Q: What does r2SCAN+rVV10 give for Gd(NO3)(OH)2 (No. 4)?
A: The mean on site force constant (Gd) is 232 N/m, the mean on site force constant (N) is 954 N/m, the mean on site force constant (H) is 277 N/m and the mean on site force constant (O) is 385 N/m.

Q: What does DFT-r2SCAN give for Ca2ZrTiSi2O10 (P-1)?
A: The mean on site force constant (Ca) is 122 N/m, the mean on site force constant (Zr) is 377 N/m, the mean on site force constant (Ti) is 350 N/m, the mean on site force constant (Si) is 702 N/m and the mean on site force constant (O) is 269 N/m.

Q: What does DFT-r2SCAN give for MgRh2IrO6 (No. 146)?
A: The mean on site force constant (Mg) is 167 N/m, the mean on site force constant (Rh) is 446 N/m, the mean on site force constant (Ir) is 610 N/m and the mean on site force constant (O) is 247 N/m.

Q: What does r2SCAN+U give for BaMn3(PO4)3 (No. 74)?
A: The mean on site force constant (Ba) is 106 N/m, the mean on site force constant (Mn) is 188 N/m, the mean on site force constant (P) is 966 N/m and the mean on site force constant (O) is 317 N/m.

Q: What does DFT-r2SCAN give for La2ThS5 (No. 62)?
A: The mean on site force constant (La) is 105 N/m, the mean on site force constant (Th) is 192 N/m and the mean on site force constant (S) is 97 N/m.

Task: estimate the r2SCAN+rVV10 result for As2Te2S (No. 2).
Answer: mean on site force constant (As) 130 N/m, mean on site force constant (Te) 89 N/m and mean on site force constant (S) 123 N/m

Task: estimate the r2SCAN+rVV10 result for BaSeS3 (No. 62).
Answer: mean on site force constant (Ba) 55 N/m, mean on site force constant (Se) 220 N/m and mean on site force constant (S) 98 N/m

Task: estimate the DFT-r2SCAN result for SmCoGe2 (No. 63).
Answer: mean on site force constant (Sm) 102 N/m, mean on site force constant (Co) 169 N/m and mean on site force constant (Ge) 135 N/m

Task: estimate the DFT-r2SCAN result for KCr3Se3 (No. 176).
Answer: mean on site force constant (K) 20 N/m, mean on site force constant (Cr) 131 N/m and mean on site force constant (Se) 110 N/m

Q: What does DFT-r2SCAN give for Ag3TaS4 (No. 31)?
A: The mean on site force constant (Ag) is 43 N/m, the mean on site force constant (Ta) is 393 N/m and the mean on site force constant (S) is 143 N/m.

Task: estimate the r2SCAN+rVV10 result for TlBiTe2 (thallium bismuth ditelluride) (No. 166).
Answer: mean on site force constant (Tl) 25 N/m, mean on site force constant (Bi) 61 N/m and mean on site force constant (Te) 60 N/m

Q: What does DFT-r2SCAN give for ZnF3 (No. 167)?
A: The mean on site force constant (Zn) is 251 N/m and the mean on site force constant (F) is 92 N/m.

Task: estimate the DFT-r2SCAN result for RbY2CuS4 (No. 63).
Answer: mean on site force constant (Rb) 44 N/m, mean on site force constant (Y) 127 N/m, mean on site force constant (Cu) 63 N/m and mean on site force constant (S) 111 N/m

Q: What does r2SCAN+rVV10 give for Cs3CdBr5 (I4/mcm)?
A: The mean on site force constant (Cs) is 26 N/m, the mean on site force constant (Cd) is 110 N/m and the mean on site force constant (Br) is 44 N/m.

Task: estimate the r2SCAN+rVV10 result for Rb2TiBr6 (Fm-3m).
Answer: mean on site force constant (Rb) 18 N/m, mean on site force constant (Ti) 153 N/m and mean on site force constant (Br) 63 N/m

Q: What does DFT-r2SCAN give for orthorhombic zirconium ruthenium phosphide?
A: The mean on site force constant (Zr) is 172 N/m, the mean on site force constant (Ru) is 189 N/m and the mean on site force constant (P) is 189 N/m.

Task: estimate the r2SCAN+rVV10 result for RbAuBr4 (rubidium tetrabromoaurate(III)) (No. 14).
Answer: mean on site force constant (Rb) 23 N/m, mean on site force constant (Au) 246 N/m and mean on site force constant (Br) 78 N/m

Task: estimate the DFT-r2SCAN result for AuScS2 (R-3m).
Answer: mean on site force constant (Au) 113 N/m, mean on site force constant (Sc) 134 N/m and mean on site force constant (S) 153 N/m

Task: estimate the DFT-r2SCAN result for scheelite scandium orthovanadate.
Answer: mean on site force constant (Sc) 171 N/m, mean on site force constant (V) 670 N/m and mean on site force constant (O) 236 N/m

Q: What does DFT-r2SCAN give for L12 Mn3Ge (No. 221)?
A: The mean on site force constant (Mn) is 128 N/m and the mean on site force constant (Ge) is 120 N/m.

Task: estimate the DFT-r2SCAN result for Cu6WSiS8 (P63mc).
Answer: mean on site force constant (Cu) 80 N/m, mean on site force constant (W) 481 N/m, mean on site force constant (Si) 264 N/m and mean on site force constant (S) 174 N/m

Q: What does r2SCAN+rVV10 give for NaBa3TaS6 (R-3c)?
A: The mean on site force constant (Na) is 37 N/m, the mean on site force constant (Ba) is 75 N/m, the mean on site force constant (Ta) is 178 N/m and the mean on site force constant (S) is 99 N/m.

Q: What does DFT-r2SCAN give for MnCo6Al5 (No. 65)?
A: The mean on site force constant (Mn) is 203 N/m, the mean on site force constant (Co) is 186 N/m and the mean on site force constant (Al) is 178 N/m.

Task: estimate the r2SCAN+U result for MgGaVO4 (P4122).
Answer: mean on site force constant (Mg) 201 N/m, mean on site force constant (Ga) 322 N/m, mean on site force constant (V) 343 N/m and mean on site force constant (O) 235 N/m

Q: What does DFT-r2SCAN give for SrGaF5 (No. 15)?
A: The mean on site force constant (Sr) is 141 N/m, the mean on site force constant (Ga) is 372 N/m and the mean on site force constant (F) is 121 N/m.

Q: What does DFT-r2SCAN give for La3Ta2N6 (I4/mmm)?
A: The mean on site force constant (La) is 141 N/m, the mean on site force constant (Ta) is 419 N/m and the mean on site force constant (N) is 190 N/m.

Task: estimate the DFT-r2SCAN result for La2ScInO6 (No. 14).
Answer: mean on site force constant (La) 181 N/m, mean on site force constant (Sc) 262 N/m, mean on site force constant (In) 280 N/m and mean on site force constant (O) 150 N/m

Task: estimate the r2SCAN+rVV10 result for Cd2TeSe (No. 115).
Answer: mean on site force constant (Cd) 81 N/m, mean on site force constant (Te) 113 N/m and mean on site force constant (Se) 108 N/m

Task: estimate the DFT-r2SCAN result for Zr5Al3N (No. 193).
Answer: mean on site force constant (Zr) 155 N/m, mean on site force constant (Al) 116 N/m and mean on site force constant (N) 157 N/m

Q: What does DFT-r2SCAN give for Ba2SrIrO6 (No. 12)?
A: The mean on site force constant (Ba) is 75 N/m, the mean on site force constant (Sr) is 172 N/m, the mean on site force constant (Ir) is 728 N/m and the mean on site force constant (O) is 172 N/m.

Task: estimate the r2SCAN+U result for ZnMn3O7 (No. 148).
Answer: mean on site force constant (Zn) 167 N/m, mean on site force constant (Mn) 475 N/m and mean on site force constant (O) 252 N/m

Q: What does DFT-r2SCAN give for HgCd5O6 (No. 12)?
A: The mean on site force constant (Hg) is 114 N/m, the mean on site force constant (Cd) is 127 N/m and the mean on site force constant (O) is 97 N/m.